Calculated properties

RPA@r2SCAN gives In4SeS (space group Pm) (remark: doubtful: it includes the strain energy of another functional's geometry) an excess enthalpy over a mechanical mixture of Cmcm In$_{2}$Se and Cmcm In$_{2}$S of 5.637 meV per atom.